Simulation summary

the reaction Rh(Me-amd)(CO)2* → Rh(CO)2* + Me-amd* on Rh(111) precovered with 15.9 Zn per nm², 1.57 nm² cell, Me-amd: N,N'-dimethylacetamidinate by harmonic transition-state theory on optB88-vdW//rev-vdW-DF2 (remark: the same calculation in rev-vdW-DF2 missed its lab check on clean surfaces' barriers; the saddle is mainly another motion than the bond's breaking; may be too fast, as any rise to the separated fragments isn't counted) → log10 of the forward rate constant in s⁻¹ (200 °C) 10.6, log10 of the forward rate constant in s⁻¹ (300 °C) 10.9, log10 of the forward rate constant in s⁻¹ (400 °C) 11.2, log10 of the reaction probability per collision from the gas (300 °C) 0.0